{"formula": "Zn-doped AlSb (F-43m, 6.25% of Al sites substituted, 1.1×10²¹ cm⁻³)", "case": "periodically repeated neutral impurity, at the pure host's r2SCAN+rVV10 lattice constants, SOC not included", "xc": "TASK on r2SCAN geometries", "remark": "not checked against measurements", "E_VBM − E_F of the pure host at equal hole concentration with a homogeneous compensating background charge [eV]": 0.283}
{"formula": "Ta-doped 2H-MoS2 (P63/mmc) with 3.12% of Mo sites substituted (5.8×10²⁰ cm⁻³)", "case": "neutral dopants periodically arranged in the layered bulk, cell fixed to the undoped r2SCAN+rVV10 one, spin-orbit interaction omitted", "xc": "TASK on r2SCAN+rVV10 geometries", "remark": "not checked against measurements", "E_VBM − E_F of the pure host at equal hole concentration with a homogeneous compensating background charge [eV]": 0.334}
{"formula": "F-43m CdTe host with arsenic incorporated at 3.12% of the tellurium lattice positions (4.5×10²⁰ cm⁻³)", "case": "periodically repeated neutral impurity, at the pure host's r2SCAN+rVV10 lattice constants, SOC not included", "xc": "LAK on r2SCAN geometries", "remark": "not checked against measurements", "E_VBM − E_F [eV]": 0.113, "Fermi level position below the conduction band minimum [eV]": 1.464}
{"formula": "C-doped BAs (F-43m, 3.12% of As sites substituted, 1.1×10²¹ cm⁻³)", "case": "periodically repeated neutral dopants, lattice constants fixed at the undoped r2SCAN values, no SOC", "xc": "HSE06 on r2SCAN geometries", "remark": "not checked against measurements", "E_VBM − E_F [eV]": 0.377, "Fermi level position below the conduction band minimum [eV]": 2.163}
{"formula": "N-doped 2H-WS2 (P63/mmc) with 1% of S sites substituted (3.7×10²⁰ cm⁻³)", "case": "neutral dopants periodically arranged in the layered bulk, cell fixed to the undoped r2SCAN+rVV10 one, spin-orbit interaction omitted", "xc": "r2SCAN on r2SCAN+rVV10 geometries", "remark": "not checked against measurements", "E_VBM − E_F [eV]": 0.192, "Fermi level position below the conduction band minimum [eV]": 1.268}
{"formula": "ZnSe (F-43m) with As on 6.25% of the Se sites (1.4×10²¹ cm⁻³)", "case": "periodic array of neutral dopants, at the undoped r2SCAN lattice, no spin-orbit coupling", "xc": "TASK on r2SCAN geometries", "remark": "not checked against measurements", "E_VBM − E_F [eV]": 0.158, "Fermi level position below the conduction band minimum [eV]": 2.794}
{"formula": "P-4m2 GaAlAs2 with 6.8×10²⁰ Be atoms/cm³ occupying 6.25% of the Ga positions", "case": "periodically doped ordered alloy, neutral impurities, r2SCAN cell parameters from before doping, excluding SOC", "xc": "TASK on r2SCAN geometries", "remark": "not checked against measurements", "E_VBM − E_F [eV]": 0.185, "Fermi level position below the conduction band minimum [eV]": 2.194}
{"formula": "AlSb (F-43m) with C on 1.56% of the Sb sites (2.7×10²⁰ cm⁻³)", "case": "periodic array of neutral dopants, at the undoped r2SCAN+rVV10 lattice, no spin-orbit coupling", "xc": "TASK on r2SCAN geometries", "remark": "not checked against measurements", "Fermi level depth below the valence band maximum (undoped host, rigid-band approximation, same hole concentration) [eV]": 0.115, "density of states at the Fermi energy for a rigid-band model of the pristine host with equal hole density [per eV per cm³]": 3.5e+21}
{"formula": "P-doped ZnSe (F-43m, 6.25% of Se sites substituted, 1.4×10²¹ cm⁻³)", "case": "periodically repeated neutral dopants, lattice constants fixed at the undoped r2SCAN values, no SOC", "xc": "r2SCAN", "remark": "not checked against measurements", "E_VBM − E_F [eV]": 0.183, "Fermi level position below the conduction band minimum [eV]": 1.991}
{"formula": "crystalline germanium (Fd-3m) doped to 1.4×10²¹ cm⁻³ with substitutional magnesium (3.12 atomic percent)", "case": "periodically repeated neutral dopants, lattice constants fixed at the undoped r2SCAN values, no SOC, L-point conduction band edge", "xc": "TASK on r2SCAN geometries", "remark": "not checked against measurements", "E_VBM − E_F of the pure host at equal hole concentration with a homogeneous compensating background charge [eV]": 0.791}
{"formula": "2H-MoTe2 (P63/mmc) doped on the Mo site to V/(V + Mo) = 12.5% (1.6×10²¹ cm⁻³)", "case": "neutral dopants periodically arranged in the layered bulk, cell fixed to the undoped r2SCAN+rVV10 one, spin-orbit interaction omitted", "xc": "r2SCAN on r2SCAN+rVV10 geometries", "remark": "not checked against measurements; the sampled k-points may miss some valleys", "E_VBM − E_F of the pure host at equal hole concentration with a homogeneous compensating background charge [eV]": 0.228}
{"formula": "F-43m GaAs host with mercury incorporated at 3.12% of the gallium lattice positions (6.9×10²⁰ cm⁻³)", "case": "periodically repeated neutral dopants, lattice constants fixed at the undoped r2SCAN values, no SOC", "xc": "TASK on r2SCAN geometries", "remark": "not checked against measurements", "Fermi level depth below the valence band maximum (undoped host, rigid-band approximation, same hole concentration) [eV]": 0.236, "density of states at the Fermi energy for a rigid-band model of the pristine host with equal hole density [per eV per cm³]": 4.6e+21}